Computed values

| formula | space group | theory | near-Fermi-level density of states (DOS, window half-width ≈ 0.2 eV) [states/eV per atom] |
|---|---|---|---|
| SeTeTi | P-6m2 | optB88-vdW | 0.533 |